DFT results

With DFT (PBEsol), we obtain for a tellurium atom occupying a sulfur lattice site (site 2 of 3) in HgS4Zn3 (space group No. 31) (site fraction 1/16) a computed widest gap near the Fermi level of 1.165 eV and a computed gap between filled and empty levels of 1.165 eV.
With DFT (PBEsol), we obtain for a sulfur atom occupying a tellurium lattice site (site 2 of 5) in Mo3Se3Te5W (space group No. 1) (site fraction 1/10) a computed widest gap near the Fermi level of 0.676 eV and a computed gap between filled and empty levels of 0.676 eV.
With DFT (PBEsol), we obtain for a neutral vacant tantalum site in Ca2LaN4Ta (space group No. 31) (supercell size: 32 atoms) (remark: doubtful) a computed widest gap near the Fermi level of 1.866 eV.
Calculations on Ag2AsOF5 (space group Imm2) with hybrid DFT (HSE06) yield a computed widest gap near the Fermi level of 3.387 eV and a computed gap between filled and empty levels of 3.387 eV.